{"compound": "Sc₃ZnGa₂", "space_group": "P4/mmm", "method": "r2SCAN meta-GGA", "resistivity times mean free path, ρλ (along c) [10⁻¹⁶ Ω m²]": 35.88}
{"compound": "MgZr2Al", "space_group": "P4/mmm", "method": "optPBE-vdW", "density of states within about 0.2 eV of the Fermi level [states/eV per atom]": 0.855, "mean Fermi velocity [10⁵ m/s]": 3.153}